Computed values

DFT (PBEsol) gives delafossite LaCuO2 (-1.2% biaxial strain in the (0001) plane) a calculated bandgap of 2.46 eV.
r2SCAN+D3(BJ) predicts that 2H-SnS2 (space group P-3m1) (-0.8% biaxial strain in the (10-10) plane) has a min. optical phonon freq. at Γ (imag. as negative) of 207.9 cm^-1.
DFT (r2SCAN) gives Al4P2AsSb (space group #82) a reciprocal of the direction-averaged inverse hole effective mass of 0.414 m₀ and a highest Γ-point phonon frequency of the simulation cell of 421.0 cm^-1.
DFT (r2SCAN) predicts that Cs2SrZn2S4 (space group #12) has a total (electronic + ionic) dielectric constant of 9.4.
PET-MAD-S 1.6 (machine-learned potential) predicts that MgGePAs (space group #24) has a volume per atom of 23.4 Å³ per atom.
WC predicts that NaLaSn2O6 (space group R3) has a volume per atom of 13.2 Å³ per atom.
PET-OMat-S (machine-learned potential) predicts that InGa5PBi5 (space group #25) has an E_form of 0.03 eV atom⁻¹.
DFT (LDA) predicts that Cs2CdS2 (space group #72) (-1.6% biaxial strain in the (010) plane) has an E(ε) − E(0) of 2.631 meV atom⁻¹ and a half-trace of the in-plane stress tensor (compression negative) of -0.819 GPa.